Calculated properties

Crystal & Case & Method & Remark & Electric quadrupole coupling constant C_Q of the O-17 nucleus [MHz] & Quadrupolar asymmetry \\
\hline
amorphous form of InGaZnO₄ & O atom (bonded to 3 In; 2.99 Å from the defect) at an O vacancy holding one H (charge -1; as H on metal; the missing O was bonded to 1 In, 1 Ga and 2 Zn; nearest metals Ga at 1.7 Å, Zn at 2.0 Å, Zn at 2.4 Å, In at 3.1 Å and Ga at 3.2 Å) & DFT-r2SCAN & such values missed their lab check; a learned potential made the glass; it may ionize in a larger cell; metals trap two of the electrons, and in HSE06 such forms are almost never as stable as charge +1 & 5.34 & 0.83 \\